At the r2SCAN level, Na4MoN2SO (P1) shows a computed VBM–CBM gap of 2.39 eV.
At the HSE06 level, the (100) surface of MgZrRh (P4/nmm) (6.5 Å film) shows a computed VBM–CBM gap of 0.00 eV.
According to PBEsol, the (001) face of TiPd8 (I4/mmm) (7.7 Å slab) has a computed VBM–CBM gap of 0.00 eV.
According to HSE06, the (110) surface of YScN2 (I41/amd) (6.6 Å film) has a computed VBM–CBM gap of 1.97 eV.
At the vdW-DF2 level, La6TiNbBi10 (P-31m) shows a computed VBM–CBM gap of 0.00 eV.
At the r²SCAN+D3(BJ) level, arsenic trioxide (As2O3) (C2) shows a computed VBM–CBM gap of 3.72 eV. Experimentally, As2O3 (phase not stated) has a band gap of 4.0 eV (approximate value).
At the MGGAC level, the (100) face of indium sulfide (In2S3) (Imm2) (11.8 Å slab) shows a computed VBM–CBM gap of 2.66 eV. As measured, bulk In2S3 (I41/amd) has a band gap of 2.1 eV.
At the HSE12s level, the (110) face of Ag3Cu2 (I4/mmm) (7.9 Å slab) shows a computed VBM–CBM gap of 0.00 eV.
According to LDA, the (11-20) face of SrAgP (P63/mmc) (8.7 Å slab) has a computed VBM–CBM gap of 0.40 eV.
At the PBEsol level, Ru2CoNi (P-6m2) shows a computed VBM–CBM gap of 0.00 eV.
At the r2SCAN level, Al4HfZr2C6 (R-3m) shows a computed VBM–CBM gap of 0.00 eV.
According to HSE06+D3, thallium oxychloride (TlOCl) (Pmmn) has a computed VBM–CBM gap of 1.97 eV.